Calculated properties

| compound | system | functional | remark | result |
|---|---|---|---|---|
| a Ga dangling bond (backed by two As and one O) near the interface of Al2O3 on cation-terminated In0.5Ga0.5As(001) | 0.5 Å into the In0.5Ga0.5As from interface 2, the lower cation-terminated (001) face of In0.5Ga0.5As against Al2O3, total charge 0, reaction: Ga-H + NH3 → Ga-NH2 + H2 | RPBE | one path at one site in one model; not checked against measurements | initial-state energy relative to the isolated neutral passivated site and gas-phase NH$_3$ 0.53 eV; energy at the top of the reaction barrier, taking the isolated uncharged passivated site plus NH$_3$ in vacuum as zero 1.82 eV; final-state energy relative to the isolated neutral passivated site and gas-phase NH$_3$ 0.62 eV |
| a Si dangling bond (backed by three N) near the interface of Si3N4 on the polar faces of Al0.25Ga0.75N | 1.0 Å into the amorphous Si3N4 from interface 2, the N face, (000-1), of Al0.25Ga0.75N against Si3N4, total charge 0, reaction: Si-H + NH3 → Si-NH2 + H2 | HSE | one path at one site in one model; not checked against measurements | initial-state energy relative to the isolated neutral passivated site and gas-phase NH$_3$ 0.48 eV; energy at the top of the reaction barrier, taking the isolated uncharged passivated site plus NH$_3$ in vacuum as zero 2.56 eV; final-state energy relative to the isolated neutral passivated site and gas-phase NH$_3$ 1.29 eV |
| Si3≡Si• dangling bond near the Al$_2$O$_3$/Si(001) interface | 0.9 Å into the Si from interface 1, the upper (001) face of Si against Al2O3, total charge 0, reaction: Si-H + NH3 → Si-NH2 + H2 | HSE | one path at one site in one model; an end point may not be fully relaxed; the path dips below its start; not checked against measurements | initial-state energy relative to the isolated neutral passivated site and gas-phase NH$_3$ 0.96 eV |
| N3≡Ga• dangling bond near the Al$_2$O$_3$/Al$_{0.25}$Ga$_{0.75}$N(0001) interface | 0.9 Å into the Al0.25Ga0.75N from interface 1, the Ga face, (0001), of Al0.25Ga0.75N against Al2O3, total charge 0, reaction: Ga-H + NH3 → Ga-NH2 + H2 | HSE | one path at one site in one model; an end point may not be fully relaxed; the path dips below its start; not checked against measurements | initial-state energy relative to the isolated neutral passivated site and gas-phase NH$_3$ 1.36 eV |
| threefold-coordinated Si atom with one dangling bond and three O neighbours, near the interface between SiO$_2$ and Si$_{0.75}$Ge$_{0.25}$(110) strained to the Si lattice | 4.3 Å into the amorphous SiO2 from interface 2, total charge 0, reaction: Si-H + NH3 → Si-NH2 + H2 | HSE | one path at one site in one model; an end point may not be fully relaxed; may include a change elsewhere in the stack; the path dips below its start; the reactants have a lower arrangement; not checked against measurements | initial-state energy relative to the isolated neutral passivated site and gas-phase NH$_3$ 0.85 eV |